Computed values

* rhombohedral Cl8 Rb1 Tl1 V2 (No. 148): r2SCAN+U+rVV10 shifted to the HSE06 gap ordinary-ray index of refraction at a wavelength of 589 nm 1.82, index of refraction for c-polarized light (589 nm) 1.81
* hexagonal Cl4 Gd1 H2 La1 (No. 187): r2SCAN+rVV10 enthalpy of formation -2.1 eV atom⁻¹